Calculated properties

a-InGaZnO4 at a low density of 4.75 g/cm³, O atom (bonded to 1 Ga and 2 Zn; 3.50 Å from the defect) at an O vacancy holding one H (charge -1; as H on metal; the missing O was bonded to 1 Ga and 2 Zn; nearest metals Ga at 1.8 Å, Zn at 2.3 Å, Zn at 2.7 Å, In at 3.1 Å and Ga at 3.8 Å) | r2SCAN meta-GGA (remark: not checked against measurements; a learned potential made the glass; metals trap two of the electrons, and in HSE06 such forms are almost never as stable as charge +1; without the cell's charged background, about 0.2 eV higher per unit of positive charge; with the core hole its sign may differ) | O 1s BE shift (initial state only) vs. mean O BE of the defect-free film: -0.35 eV | initial-state O 1s core-level shift (CLS) from the same atom's binding energy in the pristine structure: 0.05 eV
amorphous Ga2O3, O atom (bonded to 3 Ga; 2.68 Å from the defect) at interstitial H (charge -1; as a hydroxyl; nearest metals Ga at 2.4 Å, Ga at 2.5 Å, Ga at 2.5 Å, Ga at 2.6 Å and Ga at 2.7 Å) | r2SCAN meta-GGA (remark: not checked against measurements; a learned potential made the glass; metals trap two of the electrons, and in HSE06 such forms are almost never as stable as charge +1; includes a lasting rearrangement of the glass; without the cell's charged background, about 0.2 eV higher per unit of positive charge; with the core hole its sign may differ) | O 1s BE shift (initial state only) vs. mean O BE of the defect-free film: 0.39 eV | initial-state O 1s core-level shift (CLS) from the same atom's binding energy in the pristine structure: -0.31 eV
amorphous In-Ga-Zn-O (In:Ga:Zn = 4:2:3), O atom (bonded to 1 In, 1 Ga and 1 Zn; to 1 In, 1 Ga and 2 Zn without the defect; 3.20 Å from the defect) at an O vacancy holding one H (charge -1; as H on metal; the missing O was bonded to 1 In, 1 Ga and 2 Zn; nearest metals Zn at 1.6 Å, In at 2.0 Å, In at 2.2 Å, Zn at 2.3 Å and Ga at 3.0 Å) | r2SCAN meta-GGA (remark: not checked against measurements; a learned potential made the glass; it may ionize in a larger cell; metals trap two of the electrons, and in HSE06 such forms are almost never as stable as charge +1; without the cell's charged background, about 0.2 eV higher per unit of positive charge; with the core hole its sign may differ) | O 1s BE shift (initial state only) vs. mean O BE of the defect-free film: -0.51 eV | initial-state O 1s core-level shift (CLS) from the same atom's binding energy in the pristine structure: -0.40 eV
amorphous In-Ga-Zn-O (In:Ga:Zn = 2:1:2), O atom (bonded to 2 Ga and 1 Zn; 2.93 Å from the defect) at interstitial H (charge -1; as a hydroxyl; nearest metals Zn at 2.3 Å, Ga at 2.5 Å, Ga at 2.5 Å, Zn at 2.6 Å and Zn at 2.8 Å) | r2SCAN meta-GGA (remark: not checked against measurements; a learned potential made the glass; metals trap two of the electrons, and in HSE06 such forms are almost never as stable as charge +1; without the cell's charged background, about 0.2 eV higher per unit of positive charge; with the core hole its sign may differ) | O 1s BE shift (initial state only) vs. mean O BE of the defect-free film: -0.03 eV | initial-state O 1s core-level shift (CLS) from the same atom's binding energy in the pristine structure: 0.14 eV